Calculated properties

wet-etch step in which OH⁻(aq) cleaves the Si-Si bond of Si(OH)3-Si(OH)3 (cluster model of Si), associative attack at 1 molar etchant, with 3 more water molecules included explicitly by LC-ωPBE-D3(BJ)/SMD//B3LYP-D4 (remark: this method missed its lab check) -> Gibbs energy of the product complex relative to the separated reactants (25 °C) -142.0 kJ/mol
the aqueous cleavage of the Si-Si bond of SiHF2-SiH3 (a cluster model of silicon) by HF, 3 further explicit waters, etchant at 1 mol/L, associative path by DLPNO-CCSD(T)/CBS//B3LYP-D4 plus ωB97M-V/SMD solvation (remark: this method missed its lab check) -> Gibbs energy of the product complex relative to the separated reactants (25 °C) -105.2 kJ/mol
aqueous-phase scission of the silicon–nitrogen bond in SiF3-N(CH3)2 (a molecular model for SiCN) by HF, associative attack at 1 molar etchant, with 3 more water molecules included explicitly by r²SCAN-D4/SMD//B3LYP-D4 (remark: this method missed its lab check) -> Gibbs energy of the product complex relative to the separated reactants (25 °C) -120.7 kJ/mol
combined attack of H3PO4 and H3O⁺ on a Si(OH)3-OSiH3 cluster representing SiO2 with Si–O bond rupture in aqueous medium, microsolvated by 3 additional H2O, c(preassociated etchant) = 1 mol/L, associative path by PBE0-D3(BJ)/SMD//B3LYP-D4 (remark: this method missed its lab check) -> Gibbs energy of the product complex relative to the separated reactants (25 °C) 31.0 kJ/mol
the aqueous cleavage of the Si-Ge bond of Si(OH)2F-GeH3 (a cluster model of SiGe) by F⁻, 3 further explicit waters, etchant at 1 mol/L, associative path by LC-ωPBE-D3(BJ)/SMD//B3LYP-D4 (remark: this method missed its lab check) -> Gibbs energy of the product complex relative to the separated reactants (25 °C) -83.3 kJ/mol
Si-O bond breaking by H2O, with assistance from H3PO4, in the water-solvated SiF3-OSi(OH)F2 cluster model of SiO2, associative attack at 1 molar etchant, with 3 more water molecules included explicitly by ωB97M-V/SMD//B3LYP-D4 (remark: this method missed its lab check) -> Gibbs energy of the product complex relative to the separated reactants (25 °C) 16.3 kJ/mol
the aqueous cleavage of the Si-N bond of Si(NH2)2(OH)-NHSiH3 (a cluster model of silicon nitride) by H3PO4, 6 further explicit waters, etchant at 1 mol/L, associative path by r²SCAN-D4/SMD//B3LYP-D4 (remark: this method missed its lab check) -> Gibbs energy of the product complex relative to the separated reactants (25 °C) -100.7 kJ/mol
combined attack of H3PO4 and H3O⁺ on a SiF3-OSi(OH)3 cluster representing SiO2 with Si–O bond rupture in aqueous medium, microsolvated by 3 additional H2O, c(preassociated etchant) = 1 mol/L, associative path by PBE0-D3(BJ)/SMD//B3LYP-D4 (remark: this method missed its lab check) -> Gibbs energy of the product complex relative to the separated reactants (25 °C) 31.5 kJ/mol
Si-O bond breaking by acid hydrolysis (H3O⁺, aqueous) in the SiH(GeH3)2-OH cluster model of SiGe, associative attack at 1 molar etchant, with 3 more water molecules included explicitly by ωB97M-V/SMD//B3LYP-D4 (remark: this method missed its lab check; a structure keeps a stray imaginary mode; probably too high, as the hydronium must stay beside the bond) -> Gibbs energy of the product complex relative to the separated reactants (25 °C) 28.0 kJ/mol
Si–Si bond cleavage in the silicon cluster model SiH2F-SiH3 by HF2⁻ in the presence of NH4⁺ in aqueous solution, microsolvated by 3 additional H2O, c(preassociated etchant) = 1 mol/L, associative path by r²SCAN-D4/SMD//B3LYP-D4 (remark: this method missed its lab check) -> Gibbs energy of the product complex relative to the separated reactants (25 °C) -111.6 kJ/mol
the aqueous cleavage of the Si-O bond of Si(CH3)(OH)2-OSi(OH)3 (a cluster model of a low-k organosilicate) by H3PO4 with H3O⁺, 3 further explicit waters, etchant at 1 mol/L, its parts already together, associative path by ωB97M-V/SMD//B3LYP-D4 (remark: this method missed its lab check) -> Gibbs energy of the product complex relative to the separated reactants (25 °C) 31.2 kJ/mol
the aqueous cleavage of the Si-N bond of SiF2-NH in the ring SiF2NH(SiH2NH)3 (a cluster model of silicon nitride) by OH⁻, 3 further explicit waters, etchant at 1 mol/L, associative path by ωB97M-V/SMD//B3LYP-D4 (remark: this method missed its lab check) -> Gibbs energy of the product complex relative to the separated reactants (25 °C) -71.7 kJ/mol
the aqueous cleavage of the Ge-Ge bond of GeF3-GeH3 (a cluster model of germanium) by water, 3 further explicit waters, in pure water, associative path by ωB97M-V/C-PCM//B3LYP-D4 (remark: this method missed its lab check) -> Gibbs energy of the product complex relative to the separated reactants (25 °C) 18.7 kJ/mol
aqueous Si–N bond breaking in Si(NHSiH3)2(NH2)–NHSiH3 (model cluster for silicon nitride) by the HO2⁻ ion without breaking its O–O bond, associative attack at 1 molar etchant, with 3 more water molecules included explicitly by LC-ωPBE-D3(BJ)/SMD//B3LYP-D4 (remark: this method missed its lab check) -> Gibbs energy of the product complex relative to the separated reactants (25 °C) -23.0 kJ/mol
aqueous-phase reaction of OH⁻ with Si(SiH3)(OH)2-SiH3 (Si cluster model) that breaks the Si-Si bond, no further explicit solvent waters, etchant at 1 M, associative pathway by r²SCAN-D4/SMD//B3LYP-D4 (remark: this method missed its lab check; with so few waters the separated reactants lie too high, so the etchant seems too reactive) -> Gibbs energy of the product complex relative to the separated reactants (25 °C) -156.1 kJ/mol
Si–Ge bond cleavage in SiH2(GeH3)-GeH3 (a cluster model of SiGe) by OH⁻ in aqueous solution, associative attack at 1 molar etchant, with 2 more water molecules included explicitly by LC-ωPBE-D3(BJ)/SMD//B3LYP-D4 (remark: this method missed its lab check) -> Gibbs energy of the product complex relative to the separated reactants (25 °C) -54.4 kJ/mol